| compound | case | theory | remark | density of atomic contacts across the interface between film-side N and electrode-side Nb [per nm²] | shortest contact distance between film N and electrode Nb atoms [Å] | interatomic distance averaged over N(film)···Nb(electrode) contacts [Å] | density of atomic contacts across the interface between film-side Al and electrode-side Nb [per nm²] | shortest contact distance between film Al and electrode Nb atoms [Å] | interatomic distance averaged over Al(film)···Nb(electrode) contacts [Å] |
|---|---|---|---|---|---|---|---|---|---|
| wurtzite Al0.67Sc0.33N(0001) thin-film capacitor with its top and bottom Nb(111) electrodes shorted together | 8 cation planes thick, ordered alloy with zigzag chains of the rarer cation, bcc Nb strained to fit the film, abrupt single-domain model, at the interface that the polarization points away from | r²SCAN+rVV10 | not checked against measurements; the electrode is strained by up to 5.3% | 16.9 | 2.05 | 2.39 | 12.1 | 2.65 | 3.05 |